First-principles data

ordered Ta₀.₅Nb₀.₅N (P6̄, #174), +3% uniaxial strain along [0001] by PBEsol => volume 11 Å³ per atom